At the r²SCAN level, V5WRu4 in P4/mmm, tetragonal shows an average atomic basin volume of vanadium from Bader analysis of 9.4 Å³, an average atomic basin volume of tungsten from Bader analysis of 17.8 Å³ and an average atomic basin volume of ruthenium from Bader analysis of 17.8 Å³.

At the r²SCAN+U level, K4MnNp3O12 in Im-3m, cubic shows an average atomic basin volume of potassium from Bader analysis of 17.8 Å³, an average atomic basin volume of manganese from Bader analysis of 10.8 Å³, an average atomic basin volume of neptunium from Bader analysis of 13.8 Å³ and an average atomic basin volume of oxygen from Bader analysis of 14.7 Å³.

According to r²SCAN, CuAg6Au5 in Immm has an average atomic basin volume of copper from Bader analysis of 12.7 Å³, an average atomic basin volume of silver from Bader analysis of 15.8 Å³ and an average atomic basin volume of gold from Bader analysis of 19.1 Å³.

According to r²SCAN+rVV10, C12H14N2O3 in P-1, triclinic has an average atomic basin volume of carbon from Bader analysis of 8.7 Å³, an average atomic basin volume of hydrogen from Bader analysis of 6.3 Å³, an average atomic basin volume of oxygen from Bader analysis of 16.8 Å³ and an average atomic basin volume of nitrogen from Bader analysis of 9.2 Å³.

According to r²SCAN, Pd8Zn3P2 in Cmmm, orthorhombic has an average atomic basin volume of palladium from Bader analysis of 17.0 Å³, an average atomic basin volume of zinc from Bader analysis of 11.7 Å³ and an average atomic basin volume of phosphorus from Bader analysis of 12.8 Å³.

According to r²SCAN+rVV10, PbU2Se5 in P21/c has an average atomic basin volume of lead from Bader analysis of 25.1 Å³, an average atomic basin volume of uranium from Bader analysis of 20.3 Å³ and an average atomic basin volume of selenium from Bader analysis of 28.4 Å³.

At the r²SCAN level, TiGa3 in I4/mmm shows an average atomic basin volume of titanium from Bader analysis of 11.1 Å³ and an average atomic basin volume of gallium from Bader analysis of 16.8 Å³.

According to r²SCAN, Ho4Si2O7S3 in I41/amd, tetragonal has an average atomic basin volume of holmium from Bader analysis of 13.6 Å³, an average atomic basin volume of silicon from Bader analysis of 2.7 Å³, an average atomic basin volume of oxygen from Bader analysis of 12.9 Å³ and an average atomic basin volume of sulfur from Bader analysis of 25.9 Å³.